r2SCAN gives Co1 Ge1 Ni1 (P3m1, #156) a magnetic moment of 0.39 μB per atom.
PBE gives cubic perovskite KNiF3 (Pm-3m) (+2.4% uniaxial strain along [110]) a magnetic moment of 0.00 μB per atom.
PBEsol gives Cu2 O4 Si1 (I4̄2m, #121) (remark: not the ground state) a magnetic moment of 0.00 μB per atom.
PBEsol predicts that tetragonal rutile VO₂ (-1.5% strain along [001], no Poisson relaxation) has a magnetic moment of 0.32 μB per atom.